First-principles data

- COOH on Rh(211) with 1.7 preadsorbed MeCp ligands per nm², supercell area of 1.78 nm²: r²SCAN+rVV10//rev-vdW-DF2 (remark: the same calculation in rev-vdW-DF2 missed its lab check on clean surfaces; the layer has a lower arrangement that the search missed; the slab's lower magnetic state isn't used) formation energy (against H2O(g), CH4(g) and H2(g)) 0.93 eV
- wurtzite AlN (space group P63mc), Be on Al's site next to Hf on Al's site, in its lowest form at each charge: DD-r²SCAN (remark: not checked against measurements) lowest principal value of the elastic dipole (positive if it expands the crystal) (charge -1, Fermi level at the valence band top) -2.3 eV, middle principal value of the elastic dipole (positive if it expands the crystal) (charge -1, Fermi level at the valence band top) 12.0 eV, highest principal value of the elastic dipole (positive if it expands the crystal) (charge -1, Fermi level at the valence band top) 13.4 eV
- amorphous indium zinc oxide with an atomic In:Zn ratio of 2:1, O atom (bonded to 1 In and 3 Zn at 2.00 to 2.18 Å), melt-quench model no. 8, without defects: LAK on r²SCAN geometries (remark: such values missed their lab check; a learned potential made the glass) quadrupole coupling C_Q of ¹⁷O 2.46 MHz
- α-Ge, aluminum–sulfur complex (Al_Ge–S_Ge), ground-state structure at each charge state q: hybrid DFT (HSE06) change in formation energy at a hydrostatic volume change of -1.5% (charge -1, Fermi level at the valence band top) 16 meV, change in formation energy at a hydrostatic volume change of +1.5% (charge -1, Fermi level at the valence band top) -24 meV, change in formation energy at -2% biaxial strain in the (001) plane in the most favourable orientation (charge -1, Fermi level at the valence band top) -169 meV, change in formation energy at -1% strain under uniaxial stress along [110] in the most favourable orientation (charge -1, Fermi level at the valence band top) -108 meV, change in formation energy at +1% strain under uniaxial stress along [110] in the most favourable orientation (charge -1, Fermi level at the valence band top) -112 meV